| compound | symmetry | system | functional | conduction-band effective mass [m₀] |
|---|---|---|---|---|
| Cd5BeS3Te3 | Cm | -3.6% biaxial strain in the (001) plane | PBEsol | 0.12 |